DFT results

At the MACE-MPA-0+D3(BJ) (machine-learned potential) level, Ga2Al2AsP3 [Pm] shows an enthalpy of mixing ΔH_mix from the Pmn21 end members GaAlAs2 and GaAlP2 of -3.501 meV per atom.